TiHfSe₄(010) slab (Pc, No. 7), slab thickness = 12.9 Å
functional: PBEsol
ionization energy: 5.74 eV

NbTa₂C₃ (P3̄m1, No. 164)
functional: LDA
electronic density of states near the Fermi level (within about 0.4 eV): 0.313 states/eV per atom

BaSe₂(010) slab (C2/c, No. 15), slab thickness = 9.6 Å
functional: r²SCAN+D3(BJ)
surface energy γ: 0.69 J m⁻²

CoNiSi4 (R-3m)
functional: PBE
cell length a: 3.803 Å
c-axis length: 18.66 Å

Ge₄Si (P1̄, No. 2), neutral vacant germanium site (VGe) (site 4 of 4), 30-atom simulation cell, Ge-rich chemical potentials
functional: PET-OMAD-S (machine-learned potential)
defect formation enthalpy ΔHf: 2.31 eV

HfZrCN (Pmn21)
functional: PBE
cell length a: 3.221 Å
b-axis length: 5.535 Å
c-axis length: 5.572 Å

ZnGeAs₂, (110) film, ~8 Å thick
functional: LAK
ionization energy: 5.15 eV

herzenbergite (SnS), phosphorus dopant on a sulfur site (PS), biaxial ε∥ = +2.4% on (100), doping level 1/16
functional: rVV10
cell length a: 11.23 Å
b-axis length: 4.162 Å
c-axis length: 4.541 Å
average bond length at the dopant site (3 nearest neighbors): 2.718 Å
change in average atomic volume: -0.895 %

Bi5SbSe3Te3 (P3m1), Co substituting for Bi (site 1 of 5), 6.67% Co
functional: HSEsol
remark: doubtful: the step to a band edge, which was taken from another method's bands, may not hold here
calculated E_LUMO − E_HOMO: 0.054 eV

Cd3SeTe2 (P3m1), (11-20) surface, 8.9 Å film
functional: PET-OMAD-S (machine-learned potential)
surface energy γ: 0.25 J m⁻²

Co₃CrO₈ (R3̄m, No. 166)
functional: PBE+D3(BJ)
atomic volume: 10.2 Å³ per atom

Au(111) slab, slab thickness = 7.1 Å
functional: r2SCAN
surface energy γ: 0.90 J m⁻²
experiment: Au (Fm-3m): mean surface energy = 1.4 J/m² (solid-vapor)

P, substitutional germanium atom (GeP) in a sheet, 1/32 substitution
functional: LDA
ionization energy: 5.82 eV

wurtzite AlP(101̄0) slab, slab thickness = 16.8 Å
functional: LAK
EA: 3.62 eV

ZrHfO₄ (I4̄m2, No. 119)
functional: LAK
calculated largest gap near EF: 4.800 eV
calculated E_LUMO − E_HOMO: 4.800 eV

monoclinic Ga₂O₃(100) slab, slab thickness = 17.9 Å
functional: PBE+D3
remark: doubtful: it includes the strain energy of another functional's geometry
surface energy γ: 0.70 J m⁻²